Computed values

* Sn2Si5 (space group P1, #1): MGGAC near-Fermi-level density of states (DOS, window half-width ≈ 0.4 eV) 0.041 states/eV per atom
* MgZn4O5 (space group Immm, #71), substitutional Ga on the Zn site (site 1 of 2), 1 out of 20: hybrid DFT (HSE06) (remark: doubtful: it includes the strain energy of another functional's geometry) ΔE_sub 0.82 eV